Calculated properties

Formula, Symmetry, Theory, Result
CrCoRuGa, F-43m, r2SCAN meta-GGA, imaginary dielectric function ε2 (interband only) at 3 eV 26; imaginary dielectric function ε2 (interband only) at 5 eV 9.2
Mg8PtSi2, C2/m, r2SCAN meta-GGA, imaginary dielectric function ε2 (interband only) at 0.5 eV 40; imaginary dielectric function ε2 (interband only) at 0.75 eV 31; imaginary dielectric function ε2 (interband only) at 1 eV 30; imaginary dielectric function ε2 (interband only) at 1.25 eV 38; imaginary dielectric function ε2 (interband only) at 1.5 eV 34; imaginary dielectric function ε2 (interband only) at 2 eV 31
orthorhombic FePd₄Ag, Pmmm, r2SCAN meta-GGA, imaginary dielectric function ε2 (interband only) at 3 eV 11; imaginary dielectric function ε2 (interband only) at 5 eV 5.1
tetragonal ordered CaNi₂Ge₁.₅Si₀.₅, P4̄m2, r2SCAN meta-GGA, imaginary dielectric function ε2 (interband only) at 0.5 eV 77; imaginary dielectric function ε2 (interband only) at 0.75 eV 50; imaginary dielectric function ε2 (interband only) at 1 eV 38; imaginary dielectric function ε2 (interband only) at 1.25 eV 20; imaginary dielectric function ε2 (interband only) at 1.5 eV 18; imaginary dielectric function ε2 (interband only) at 2 eV 10
La4Co2Pd, I-42d, r2SCAN meta-GGA, imaginary dielectric function ε2 (interband only) at 0.5 eV 85; imaginary dielectric function ε2 (interband only) at 0.75 eV 55; imaginary dielectric function ε2 (interband only) at 1 eV 40; imaginary dielectric function ε2 (interband only) at 1.25 eV 39; imaginary dielectric function ε2 (interband only) at 1.5 eV 35; imaginary dielectric function ε2 (interband only) at 2 eV 27
VSeS, R-3m, r²SCAN+rVV10, imaginary dielectric function ε2 (interband only) at 0.5 eV 20; imaginary dielectric function ε2 (interband only) at 0.75 eV 17; imaginary dielectric function ε2 (interband only) at 1 eV 23; imaginary dielectric function ε2 (interband only) at 1.25 eV 18; imaginary dielectric function ε2 (interband only) at 1.5 eV 13; imaginary dielectric function ε2 (interband only) at 2 eV 14
TmZn3, Pnma, r2SCAN meta-GGA, imaginary dielectric function ε2 (interband only) at 3 eV 15; imaginary dielectric function ε2 (interband only) at 5 eV 6.8
Sr2Pt4InBi3, P-4m2, r²SCAN+rVV10, imaginary dielectric function ε2 (interband only) at 3 eV 9.3; imaginary dielectric function ε2 (interband only) at 5 eV 7.7
AgZn2Al, Pmmm, r2SCAN meta-GGA, imaginary dielectric function ε2 (interband only) at 0.5 eV 88; imaginary dielectric function ε2 (interband only) at 0.75 eV 63; imaginary dielectric function ε2 (interband only) at 1 eV 67; imaginary dielectric function ε2 (interband only) at 1.25 eV 50; imaginary dielectric function ε2 (interband only) at 1.5 eV 40; imaginary dielectric function ε2 (interband only) at 2 eV 24
orthorhombic Mg₈RhIn₂, Immm, r2SCAN meta-GGA, imaginary dielectric function ε2 (interband only) at 3 eV 11; imaginary dielectric function ε2 (interband only) at 5 eV 2.5
monoclinic Au₆ZnSb, C2/m, r2SCAN meta-GGA, imaginary dielectric function ε2 (interband only) at 3 eV 11; imaginary dielectric function ε2 (interband only) at 5 eV 5.1
hexagonal TiCuGa, P6̄m2, r2SCAN meta-GGA, imaginary dielectric function ε2 (interband only) at 0.5 eV 19; imaginary dielectric function ε2 (interband only) at 0.75 eV 41; imaginary dielectric function ε2 (interband only) at 1 eV 37; imaginary dielectric function ε2 (interband only) at 1.25 eV 23; imaginary dielectric function ε2 (interband only) at 1.5 eV 25; imaginary dielectric function ε2 (interband only) at 2 eV 17
cubic Ru₂HfGe, Fm3̄m, r2SCAN meta-GGA, imaginary dielectric function ε2 (interband only) at 3 eV 16; imaginary dielectric function ε2 (interband only) at 5 eV 24
Sc2IrPd3Si4, P-4m2, r2SCAN meta-GGA, imaginary dielectric function ε2 (interband only) at 3 eV 14; imaginary dielectric function ε2 (interband only) at 5 eV 7.2
hexagonal BaZn₅, P6/mmm, r2SCAN meta-GGA, imaginary dielectric function ε2 (interband only) at 3 eV 10; imaginary dielectric function ε2 (interband only) at 5 eV 3.7
cubic NbVMn₂, Fm3̄m, r2SCAN meta-GGA, imaginary dielectric function ε2 (interband only) at 0.5 eV 45; imaginary dielectric function ε2 (interband only) at 0.75 eV 28; imaginary dielectric function ε2 (interband only) at 1 eV 33; imaginary dielectric function ε2 (interband only) at 1.25 eV 22; imaginary dielectric function ε2 (interband only) at 1.5 eV 19; imaginary dielectric function ε2 (interband only) at 2 eV 20